Simulation summary

Formula & Space group & Case & Method & Remark & Substitution energy [eV] \\
\hline
SnTiSe$_{4}$ & P-3m1 & $\mathrm{Ga_{Sn}}$, 1 in every 8 substituted & DFT-r2SCAN & doubtful: it includes the strain energy of another functional's geometry & 0.41 \\